Simulation summary

rev-vdW-DF2 predicts that a nanosheet of HfSTe [No. 11] (number of layers: 2) has a calculated band gap of 0.00 eV.